formula & space group & case & theory & remark & result \\
\hline
ordered HgSe$_{0.75}$Te$_{0.25}$ & Pmn2$_{1}$, #31 & neutral selenium-on-tellurium antisite defect (SeTe), 32-atom host supercell, chemical potentials taken from the elemental phases & DFT (LDA) & - & ΔE$_{f}$ -0.23 eV \\
ScAgSn$_{2}$Se$_{4}$ & P2/m, #10 & gold-on-silver substitution (AuAg), on 1 of 4 sublattice sites & DFT-HSE06 & doubtful: the cells may differ in a second way, such as a distortion that only some of them made, so their differences needn't come from the stated change & computed widest gap in the density of states around E$_{F}$ 0.854 eV; computed electronic gap between occupied and empty levels 0.854 eV \\